DFT results

wurtzite Al0.75Sc0.25N with Be on 8.33% of the cation sites and O on 8.33% of the anion sites, stress-free, one quasi-random Al32Sc12Be4N44O4 cell by DFT-r2SCAN => longitudinal sound speed along c at open circuit 9.28 km/s